Formula & Symmetry & Functional & Formation enthalpy [eV atom⁻¹] \\
\hline
hafnium manganese germanide (HfMnGe) & P$\bar{6}$2m & r2SCAN & -0.6 \\
PbNaCs$_4$NS$_3$ & P$\bar{1}$ & r2SCAN & -1.0 \\
yttrium scandium fluoride (YScF$_6$) & Fm$\bar{3}$m & r2SCAN & -4.3 \\
MnB$_2$O$_4$ & Pbcn & r2SCAN+U+rVV10 & -2.5 \\
Na$_3$PbTi$_2$C$_6$N$_{12}$ & P$\bar{3}$1m & r2SCAN & -0.4 \\
tin molybdenum nitride (SnMoN) & P321 & r2SCAN+rVV10 & -0.3 \\
vanadium chromium arsenide (VCr$_2$As$_3$) & P6$_3$/mcm & r2SCAN & -0.5 \\
CdK$_4$Rb$_2$P$_2$Te & P4/mmm & r2SCAN & -0.6 \\
manganese rhodium aluminum germanide (Mn$_4$Rh$_2$AlGe) & I4mm & r2SCAN & -0.4 \\
Pb$_8$Pd$_8$CoZr$_8$Li & F$\bar{4}$3m & r2SCAN & -0.5 \\
chromium iron gallium boride (Cr$_3$Fe$_3$Ga$_2$B) & P$\bar{6}$2m & r2SCAN & 0.0 \\
thallium indium tantalum sulfide (Tl$_2$InTaS$_5$) & Pnma & r2SCAN & -0.8 \\
barium calcium ruthenium antimonide (Ba$_2$CaRuSb$_3$) & P$\bar{1}$ & r2SCAN & -0.9 \\
SrNi4Si & P4/nmm & r2SCAN & -0.1 \\
Rh3V2O10 & P21/c & r2SCAN & -1.6 \\
indium bismuth telluride (InBi$_2$Te) & P$\bar{3}$m1 & r2SCAN+rVV10 & -0.2 \\